Computed values

* CrBr3, sheet: PBE theoretical E$_g$ 1.7 eV
* Au2SnSe3 [Imm2]: PET-MAD-S 1.6 (machine-learned potential) softest optical mode frequency at q = 0 (negative if unstable) 25.06 cm^-1
* MgInGaO$_4$ [Imma, orthorhombic]: PBEsol low-frequency dielectric constant 10
* LuSc2F9 [Cmmm]: PBE (remark: doubtful) hole effective mass (harmonic mean over directions) 2.811 m_0
* Pb$_2$HgSTe$_2$ [P3m1, trigonal]: RPBE volume 42 Å3/atom
* GeSn2N4 [P21/m], at 5 GPa: PBEsol volume 15 Å3/atom
* ZnMnTe2 [C2/m]: MACE-MPA-0 (machine-learned potential) E$_f$ -0.2 eV/atom
* LaPbAlTiO6 [P42/mmc], -3% biaxial strain in the (001) plane: LDA (remark: doubtful) m$_e$* 1.26 m_0